When InMg2Li2 (space group R3m) (wavelength: 300, thickness: 10) is calculated with PBEsol, from the optical spectrum, the free-carrier plasma frequency ωp is 5.34 eV.
We ran r2SCAN+rVV10 with independent particles and HSE06's gap, at long wavelengths on GaCsCl4 (space group I41/a) (gap: HSE06, wavelength: 589, thickness: 500) and found that its zero-frequency IPA refractive index n(0) is 1.62 and its long-wavelength birefringence in the independent-particle approximation is 0.004.